When GaK₃P₂ (C2/c) is calculated with SCAN (remark: doubtful), the harmonic mean of the directional hole effective masses is 2.168 m0.
When scotlandite (PbSO₃) (strained +1.2% in shear between [010] and [100]) is calculated with PBEsol, the harmonic mean of the directional hole effective masses is 2.816 m0, the strain energy per atom is 0.155 meV/atom and the τ_shear is 0.290 GPa.